{"compound": "Re₃Cu₄CaSr₈O₂₄", "space_group": "Pm3̄m, cubic", "method": "HSE06", "maximum absolute local magnetic moment on Cu (atomic-sphere integration) [μ_B]": 0.99}
{"compound": "SnSr₃At₂", "space_group": "Immm, orthorhombic", "method": "r2SCAN+rVV10", "atomic volume [Å³/atom]": 41.8}